Computed values

tetragonal ThZn4 (#139)
functional: DFT (r2SCAN)
worst-axis ρ0λ: 13.0 ×10⁻¹⁶ Ω m²